Calculated properties

Within r²SCAN+rVV10, Hf(NMe2)4 adsorbed on GaN(10-10), with one OH on each top Ga and one H on each top N (coverage 1.01 per nm², intact) (remark: at best metastable, as a reacted form is lower in r2SCAN+rVV10) is found to have a shortest Hf(adsorbate)-O(surface) bond length of 2.32 Å, a d$_{min}$(H···N) for O-H···N hydrogen bonds donated by the surface of 1.75 Å, a largest change in Hf-N bond length on adsorption of 0.077 Å and a largest change in C-N bond length on adsorption of 0.015 Å.